Calculated properties

At the HSE06 level, neutral antisite lanthanum on the barium sublattice in Ba2LaFe3O9 (#164) (45-atom supercell) shows a near-Fermi-level density of states (DOS, window half-width ≈ 0.4 eV) of 0.080 states/eV per atom, a spin polarization around the Fermi energy of 100 %, a total spin magnetic moment of the cell of 40 μB and a largest atomic spin magnetic moment of 3.963 μB.

According to PBEsol, a germanium-for-tin substitution in Ti3Sn (#221) (1 out of 8) has a near-Fermi-level density of states (DOS, window half-width ≈ 0.4 eV) of 1.409 states/eV per atom.

According to HSE06, a neutral strontium vacancy in NaSrRu2O6 (#26) (40-atom supercell) (remark: doubtful) has a near-Fermi-level density of states (DOS, window half-width ≈ 0.4 eV) of 0.075 states/eV per atom, a spin polarization around the Fermi energy of -99.77 % and a total spin magnetic moment of the cell of 22 μB.

At the LDA level, Ca2AgGa3Al4 (C222) shows a near-Fermi-level density of states (DOS, window half-width ≈ 0.4 eV) of 0.286 states/eV per atom.

At the optPBE-vdW level, Ca3Au8Sn3 (#2) shows a near-Fermi-level density of states (DOS, window half-width ≈ 0.4 eV) of 0.379 states/eV per atom.

At the OFR2 level, Ga substituting for Ru in Ru2Al3 (I4/mmm) (1 in 18) shows a near-Fermi-level density of states (DOS, window half-width ≈ 0.4 eV) of 0.263 states/eV per atom.

At the r2SCAN+SOC level, Ta substituting for Mo (site 1 of 3) in W2Mo5C7 (P-6m2) (20% Ta) shows a near-Fermi-level density of states (DOS, window half-width ≈ 0.4 eV) of 0.263 states/eV per atom.

According to r2SCAN, a neutral Ta vacancy in TaPd6Bi (P4/mmm) (32-atom cell) has a near-Fermi-level density of states (DOS, window half-width ≈ 0.4 eV) of 0.414 states/eV per atom.